Task: estimate the harmonic transition-state theory on rev-vdW-DF2 result for the reaction Ru(CH2CHCHCH2)(PhEt)* → Ru(cyclo[C(CHCH3)CHCHCHCHCH])(CH2CHCHCH2)* + H* on Ru(0001) precovered with 10.1 H per nm² (1.59 nm² cell, PhEt: ethylbenzene) (remark: this method missed its lab check on clean surfaces' barriers; an adsorbate's ring lies on the surface, and has nearly left its metal; the search may have missed a lower arrangement of the layer; may be too fast, as any rise to the separated fragments isn't counted).
Answer: log10 of the forward rate constant in s⁻¹ (200 °C) 9.0, log10 of the forward rate constant in s⁻¹ (300 °C) 9.6 and log10 of the forward rate constant in s⁻¹ (400 °C) 10.0

Task: estimate the harmonic transition-state theory on r2SCAN+rVV10//rev-vdW-DF2 result for the surface reaction Si2H6_ad → SiH3SiH2_ad + H_ad on Si-terminated Mo3Si(110) in the presence of 7.4 coadsorbed Br per nm² (1.35 nm² cell) (remark: the same calculation in rev-vdW-DF2 missed its lab check on clean surfaces' barriers; the layer rearranges into a higher form than its reference, and a lower one may exist).
Answer: log10 of the forward rate constant in s⁻¹ (200 °C) 2.0, log10 of the forward rate constant in s⁻¹ (300 °C) 3.6, log10 of the forward rate constant in s⁻¹ (400 °C) 4.7 and log10 of the reaction probability per collision from the gas (300 °C, if the layer doesn't block it) -9.0

Q: What does harmonic transition-state theory on RPBE//rev-vdW-DF2 give for Si3H8* dissociation to SiH3SiH2SiH2* + H* on the (112) face of Si-terminated tetragonal MoSi2 carrying 4.0 PF3 per nm² (1.24 nm² cell) (remark: the surface itself rearranges; the layer rearranges into a lower form than its reference; an adsorbed state may be short-lived; the layer has a lower arrangement that the search missed; counts from the reactant's rearranged layer; the top may be too high, as its layer is in a higher form than the reactant's; the search may have missed a lower arrangement of the layer; the reactant is unbound in this method, so this means little)?
A: The log10 of the forward rate constant in s⁻¹ (200 °C) is 7.2, the log10 of the forward rate constant in s⁻¹ (300 °C) is 8.0 and the log10 of the forward rate constant in s⁻¹ (400 °C) is 8.5.

Task: estimate the harmonic transition-state theory on RPBE//rev-vdW-DF2 result for the reaction Si(CH3)3(N(C(CH3)(NCH3))(CH3))* → Me-amd* + Si(CH3)3* on Co(0001) (Me-amd: N,N'-dimethylacetamidinate) (remark: the reactant is unbound in this method, so this means little).
Answer: log10 of the forward rate constant in s⁻¹ (200 °C) 0.1, log10 of the forward rate constant in s⁻¹ (300 °C) 2.3 and log10 of the forward rate constant in s⁻¹ (400 °C) 3.8